DFT (r2SCAN) run on RbCu2Ga3O6 [R-3m, #166] finished: total magnetic moment per atom = 0.00 μ_B/atom
HSE06+D3 run on CsTaSb2 [I-42d] finished: total magnetic moment per atom = 0.00 μ_B/atom
r²SCAN+rVV10 run on TiNb2S6 [P6_3/mcm, #193] (remark: the magnetic order is undecided) finished: total magnetic moment per atom = 0.00 μ_B/atom
DFT (r2SCAN) run on In8ZrRu(BO3)10 [P-1, #2] finished: total magnetic moment per atom = 0.00 μ_B/atom
r²SCAN+rVV10 run on MgGa2SnAs4 [I-42m, #121] finished: total magnetic moment per atom = 0.00 μ_B/atom
r²SCAN+rVV10 run on (NO2)IrF6 [Cmmm, #65] finished: total magnetic moment per atom = 0.00 μ_B/atom
DFT (r2SCAN) run on CaPm30N30S [R-3, #148] (remark: 4f moments left out) finished: total magnetic moment per atom = 0.00 μ_B/atom
r²SCAN+rVV10 run on BaAg2SiSe4 [I222, #23] finished: total magnetic moment per atom = 0.00 μ_B/atom